DFT results

Within GFN1-xTB (tight binding), Mo₄SSe₇ (P3m1) (remark: doubtful: it relaxed to a cell whose proportions differ from the given one's by over 8%) is found to have a harmonic mean of the directional hole effective masses of 1.423 m₀.
Ba4CaO5 (I4/mmm) (-0.8% biaxial strain in the (100) plane) was studied in PBE, where its harmonic mean of the directional hole effective masses equals 1.097 m₀, its strain energy per atom equals 1.147 meV per atom and its mean in-plane stress (negative in compression) equals -0.994 GPa.
Within LDA, GaBP₂ (P3m1) (remark: doubtful: the gap is so narrow that the bands may be inverted) is found to have a harmonic mean of the directional hole effective masses of 0.313 m₀.
Within LDA, GeBi₂Sb₂Te₇ (P3̄m1) (remark: doubtful: the gap is so narrow that the bands may be inverted) is found to have a harmonic mean of the directional hole effective masses of 0.072 m₀.
LaLuO₃ (P3m1) was studied in PBEsol, where its harmonic mean of the directional hole effective masses equals 1.149 m₀.
Within r²SCAN, H₂Mg₂SiO₅ (Imm2) (-1% (001) biaxial strain) is found to have a harmonic mean of the directional hole effective masses of 5.809 m₀, a strain energy per atom of 1.284 meV per atom and a mean in-plane stress (negative in compression) of -1.628 GPa.
Within PBE, Mg₃Ga₂N₄ (C2/c) is found to have a harmonic mean of the directional hole effective masses of 0.374 m₀.
Ge₂Al₂O₅ (P3̄m1) (at the lattice parameters of Ge₂Ga₂O₅) was studied in r2SCAN+rVV10, where its harmonic mean of the directional hole effective masses equals 1.242 m₀.
Within PBE, KNaNb2O6 (R3m) (+1.2% shear strain between [0001] and [1-100]) (remark: doubtful) is found to have a harmonic mean of the directional hole effective masses of 1.651 m₀.
Within GFN1-xTB (tight binding), GeSi2N4 (P21/m) (-0.8% biaxial strain in the (001) plane) is found to have a harmonic mean of the directional hole effective masses of 2.121 m₀, a strain energy per atom of 1.459 meV per atom and a mean in-plane stress (negative in compression) of -2.476 GPa.
Within PBE, ScGa2AlSe6 (R3) is found to have a harmonic mean of the directional hole effective masses of 1.019 m₀.
AlBN₂ (P4̄m2) was studied in LDA (VWN) (remark: doubtful), where its harmonic mean of the directional hole effective masses equals 0.739 m₀.
Within rev-vdW-DF2, ScGe₂SbTe₅ (P3m1) (+1.2% (0001) biaxial strain) is found to have a harmonic mean of the directional hole effective masses of 0.128 m₀, a strain energy per atom of 1.995 meV per atom and a mean in-plane stress (negative in compression) of 0.931 GPa.
Pb3HfTi2O9 (Cmmm) was studied in BLYP (remark: doubtful), where its harmonic mean of the directional hole effective masses equals 1.730 m₀.
Pb₃ZrTi₂O₉ (Pm) was studied in PBEsol (remark: doubtful), where its harmonic mean of the directional hole effective masses equals 0.514 m₀.
InGa₃Se₂S₂ (P3m1) was studied in optB88-vdW, where its harmonic mean of the directional hole effective masses equals 0.274 m₀.